GGA-PBEsol gives Hf2CAl in No. 160 an elastic constant C13 of 68.83 GPa, an elastic constant C33 of 265.1 GPa, an elastic constant C44 of 99.29 GPa, a Drude plasma energy (mean over directions) of 3.825 eV, a Drude plasma energy (in the basal plane) of 4.582 eV and a Drude plasma energy (along c) of 1.384 eV.
HSE gives ZrAuAl2 in P4/mmm an elastic constant C13 of 85.04 GPa, an elastic constant C33 of 192.0 GPa, an elastic constant C44 of 77.60 GPa, a Poisson's ratio (Hill average) of 0.270, a longitudinal speed of sound in a polycrystal of 5.144 km/s and a transverse speed of sound in a polycrystal of 2.889 km/s.
GGA-PBEsol gives Sr2PCl in R-3m an elastic constant C13 of 20.52 GPa, an elastic constant C33 of 45.14 GPa, an elastic constant C44 of 20.25 GPa, a Poisson's ratio (Hill average) of 0.244, a longitudinal speed of sound in a polycrystal of 4.225 km/s and a transverse speed of sound in a polycrystal of 2.459 km/s.
HSE06+D3(BJ) predicts that HfSn3SSe7 in P3m1 has an elastic constant C13 of 15.83 GPa, an elastic constant C33 of 43.97 GPa, an elastic constant C44 of 13.95 GPa and a Poisson's ratio (Hill average) of 0.238.
GGA-PBEsol predicts that the lutetium scandium indium nitride Lu2Sc2InN5 in No. 160 has an elastic constant C13 of 95.97 GPa, an elastic constant C33 of 380.5 GPa, an elastic constant C44 of 114.5 GPa, a Poisson's ratio (Hill average) of 0.226, a longitudinal speed of sound in a polycrystal of 6.574 km/s and a transverse speed of sound in a polycrystal of 3.910 km/s.
GGA-PBEsol gives CaZnSbH in No. 166 an elastic constant C13 of 22.07 GPa, an elastic constant C33 of 88.59 GPa, an elastic constant C44 of 31.99 GPa, a Poisson's ratio (Hill average) of 0.227, a longitudinal speed of sound in a polycrystal of 4.446 km/s and a transverse speed of sound in a polycrystal of 2.643 km/s.
GGA-PBEsol gives NaSrCaInBr6 in No. 146 an elastic constant C13 of 16.95 GPa, an elastic constant C33 of 24.22 GPa, an elastic constant C44 of 8.18 GPa, a Poisson's ratio (Hill average) of 0.370, a longitudinal speed of sound in a polycrystal of 2.796 km/s and a transverse speed of sound in a polycrystal of 1.270 km/s.
HSE gives ScPtPd2 in P4/mmm an elastic constant C13 of 131.1 GPa, an elastic constant C33 of 234.3 GPa, an elastic constant C44 of 97.74 GPa, a Poisson's ratio (Hill average) of 0.313, a longitudinal speed of sound in a polycrystal of 4.738 km/s and a transverse speed of sound in a polycrystal of 2.472 km/s.
GGA-PBEsol gives intermetallic HfV3Ru4 in No. 123 an elastic constant C13 of 205.9 GPa, an elastic constant C33 of 286.8 GPa, an elastic constant C44 of 89.00 GPa, a largest spin moment on one atom of 1.023 μB, a Poisson's ratio (Hill average) of 0.354 and a longitudinal speed of sound in a polycrystal of 5.651 km/s.
GGA-PBEsol gives TaW2Ga in P4/mmm an elastic constant C13 of 174.8 GPa, an elastic constant C33 of 430.0 GPa, an elastic constant C44 of 108.9 GPa, a Drude plasma energy (mean over directions) of 4.476 eV, a Drude plasma energy (in the basal plane) of 3.605 eV and a Drude plasma energy (along c) of 5.840 eV.
GGA-PBEsol gives intermetallic BaLa2Cu in No. 99 an elastic constant C13 of 14.95 GPa, an elastic constant C33 of 41.58 GPa, an elastic constant C44 of 15.26 GPa, a Drude plasma energy (mean over directions) of 3.570 eV, a Drude plasma energy (in the basal plane) of 3.572 eV and a Drude plasma energy (along c) of 3.565 eV.
GGA-PBEsol gives the indium gallium aluminum phosphide InGaAl3P5 in No. 160 an elastic constant C13 of 44.11 GPa, an elastic constant C33 of 160.6 GPa, an elastic constant C44 of 38.24 GPa, a Poisson's ratio (Hill average) of 0.274, a Vickers hardness (empirical estimate) of 6.567 GPa and a longitudinal speed of sound in a polycrystal of 6.531 km/s.
GGA-PBEsol gives SrPtTeO6 in No. 149 an elastic constant C13 of 61.81 GPa, an elastic constant C33 of 109.8 GPa, an elastic constant C44 of 42.73 GPa, a Poisson's ratio (Hill average) of 0.308, a longitudinal speed of sound in a polycrystal of 5.005 km/s and a transverse speed of sound in a polycrystal of 2.638 km/s.
rev-vdW-DF2 predicts that CaCdPH in No. 166 has an elastic constant C13 of 27.07 GPa, an elastic constant C33 of 74.50 GPa, an elastic constant C44 of 37.72 GPa, a Poisson's ratio (Hill average) of 0.221, a longitudinal speed of sound in a polycrystal of 4.914 km/s and a transverse speed of sound in a polycrystal of 2.941 km/s.
GGA-PBEsol predicts that SrNiAuAg in R3m has an elastic constant C13 of 25.72 GPa, an elastic constant C33 of 80.89 GPa, an elastic constant C44 of 12.71 GPa, a Poisson's ratio (Hill average) of 0.319, a longitudinal speed of sound in a polycrystal of 3.216 km/s and a transverse speed of sound in a polycrystal of 1.657 km/s.
r²SCAN gives intermetallic Cr2Pt3 in No. 139 (remark: doubtful: it relaxed to a cell whose proportions differ from the given one's by over 8%) an elastic constant C13 of 166.2 GPa, an elastic constant C33 of 271.5 GPa, an elastic constant C44 of 108.8 GPa, a largest spin moment on one atom of 3.193 μB, a Poisson's ratio (Hill average) of 0.320 and a longitudinal speed of sound in a polycrystal of 4.482 km/s.
GGA-PBEsol predicts that Ba4AsBiO in No. 107 has an elastic constant C13 of 21.41 GPa, an elastic constant C33 of 63.22 GPa, an elastic constant C44 of 15.50 GPa, a Poisson's ratio (Hill average) of 0.283, a longitudinal speed of sound in a polycrystal of 3.222 km/s and a transverse speed of sound in a polycrystal of 1.773 km/s.
HISS gives the strontium aluminum sulfide SrAl2S4 in No. 97 an elastic constant C13 of 19.20 GPa, an elastic constant C33 of 134.1 GPa, an elastic constant C44 of 25.26 GPa, a Poisson's ratio (Hill average) of 0.240, a longitudinal speed of sound in a polycrystal of 5.185 km/s and a transverse speed of sound in a polycrystal of 3.034 km/s.
HSE12 predicts that intermetallic Cs2SrCdBi2 in No. 115 has an elastic constant C13 of 9.53 GPa, an elastic constant C33 of 22.47 GPa, an elastic constant C44 of 5.86 GPa, a Poisson's ratio (Hill average) of 0.269, a longitudinal speed of sound in a polycrystal of 2.229 km/s and a transverse speed of sound in a polycrystal of 1.253 km/s.
GGA-PBEsol predicts that intermetallic BaMgAuAg in No. 160 has an elastic constant C13 of 22.65 GPa, an elastic constant C33 of 56.64 GPa, an elastic constant C44 of 15.62 GPa, a Drude plasma energy (mean over directions) of 4.767 eV, a Drude plasma energy (in the basal plane) of 5.294 eV and a Drude plasma energy (along c) of 3.480 eV.
Measurements on CrSi2 (P6222) find a Poisson's ratio of 0.18. HSE predicts that CrSi2 in P4/mmm (remark: not the ground state) has an elastic constant C13 of 88.68 GPa, an elastic constant C33 of 352.3 GPa, an elastic constant C44 of 133.1 GPa, a largest spin moment on one atom of 2.091 μB, a Poisson's ratio (Hill average) of 0.212 and a longitudinal speed of sound in a polycrystal of 8.222 km/s.
DFT-LDA gives intermetallic ZrTiAu in No. 107 an elastic constant C13 of 137.2 GPa, an elastic constant C33 of 192.7 GPa, an elastic constant C44 of 81.64 GPa, a Poisson's ratio (Hill average) of 0.340, a longitudinal speed of sound in a polycrystal of 4.686 km/s and a transverse speed of sound in a polycrystal of 2.306 km/s.
GGA-PBEsol predicts that ZrSiC2 in No. 186 has an elastic constant C13 of 125.3 GPa, an elastic constant C33 of 251.5 GPa, an elastic constant C44 of 18.08 GPa, a Poisson's ratio (Hill average) of 0.376, a longitudinal speed of sound in a polycrystal of 7.070 km/s and a transverse speed of sound in a polycrystal of 3.153 km/s.
GGA-PBEsol gives Ca3Se2Te in No. 164 an elastic constant C13 of 31.87 GPa, an elastic constant C33 of 79.44 GPa, an elastic constant C44 of 38.59 GPa, a Poisson's ratio (Hill average) of 0.232, a longitudinal speed of sound in a polycrystal of 4.648 km/s and a transverse speed of sound in a polycrystal of 2.746 km/s.